First-principles data

A surface Mo atom (bonded to 10 Mo, and to C and O of the adsorbate; level with the adsorbate-free surface's top heavy atom; one of 6 alike) beside the adsorbed product of the step Mo(CO)6 → Mo(CO)5* + CO* on adsorbate-free Mo(110) (surface concentration Γ = 0.89 nm⁻²) was studied in RPBE ΔSCF on r2SCAN+rVV10 geometries (remark: its lab check passed, but had no case like this; the product may have lower forms), where its Mo 3d5/2 binding energy (referenced to the Fermi level, calibrated to one measured line) equals 227.79 eV and its Mo 3d5/2 relative binding energy (substrate line set to zero) equals -0.10 eV.